Computed values

At the r2SCAN level, Co4 Ge6 La1 (No. 121) shows a formation energy of -0.26 eV/atom.
At the r2SCAN level, Ag4 Ca1 In8 (No. 139) shows a reflectance (450 nm) of 78 %, a reflectance (550 nm) of 75 %, a reflectance (633 nm) of 78 % and a reflectance (650 nm) of 78 %.
According to r2SCAN, Al1 Mg3 Pt4 (No. 123) has a colour CIELAB (L*) of 80, a colour CIELAB (a*) of 4, a colour CIELAB (b*) of 2 and a colour CIELAB (C*) of 4.
According to r2SCAN, Y2ScPd9 (P4/mmm) has an elastic constant (C11) of 197 GPa, an elastic constant (C12) of 119 GPa, an elastic constant (C13) of 117 GPa, an elastic constant (C33) of 196 GPa, an elastic constant (C44) of 75.1 GPa and an elastic constant (C66) of 74.4 GPa.
According to r²SCAN+U, Fe1 O4 P1 (No. 14) has an energy above hull of 35 meV/atom and a density of 2.30 g/cm³. When Fe1 O4 P1 (α, trigonal, P3121) is measured, the density is 3.02 g/cm³.
According to r2SCAN, Ba3 Nb2 O5 S2 (No. 139) (remark: metallic, and in good metals electrons carry most of the heat) has a bulk over shear modulus of 1.71, a longitudinal sound speed of 5.54 km/s, a transverse sound speed of 3.18 km/s, a mean sound speed of 3.53 km/s, a Debye temperature of 405 K and a minimum lattice thermal conductivity of 0.98 W/(m K).
According to r2SCAN, Ga1 In1 S2 (No. 140) has a mean Bader charge (In) of 0.64 e, a mean Bader charge (Ga) of 1.31 e and a mean Bader charge (S) of -0.97 e.
At the r2SCAN level, Ba2 Ga2 Zn15 (No. 166) shows an interband ε2 (3 eV) of 13 and an interband ε2 (5 eV) of 3.4.
According to r2SCAN, MgRhGa2 (Cmcm) has a permittivity at 633 nm (ε1) of 2.5 and a permittivity at 633 nm (ε2) of 16.
According to HSE06, Cm2S3 (No. 62) has a calculated band gap of 1.32 eV.
According to r2SCAN, B2 Bi1 O6 Y1 (No. 148) has an electron density of states mass of 2.3 m_e, an effective density of conduction states at 300 K of 8.8e+19 per cm³, a distance to the next conduction band of 0.67 eV, a hole mass of 2.3 m_e, a hole density of states mass of 7.5 m_e and an effective density of valence states at 300 K of 5.1e+20 per cm³.
According to r2SCAN, Mg4Ag3Bi (R-3m) has a states at the Fermi level per eV per atom of its element (Ag 4d) of 0.025, a states at the Fermi level per eV per atom of its element (Bi 6s) of 0.021 and a states at the Fermi level per eV per atom of its element (Bi 6p) of 0.26.
At the r²SCAN+U level, knebelite (MnFeSiO4) shows a bulk modulus of 136 GPa.
According to r2SCAN, Au6 Cu2 Pd1 (No. 12) has an interband ε2 (3 eV) of 8.6 and an interband ε2 (5 eV) of 5.0.
According to r2SCAN, Mg3Pd2Al7 (R-3m) has an electrons per atom (filled shells, Pd 4d) of 9.4, a band centre from the Fermi level (filled shells, Pd 4d) of -4.10 eV, an electrons per atom (filled shells, Al 3p) of 2.5 and a band centre from the Fermi level (filled shells, Al 3p) of -3.83 eV.
At the r2SCAN level, Ti5Sb8 (I4122) shows a formation energy of -0.44 eV/atom.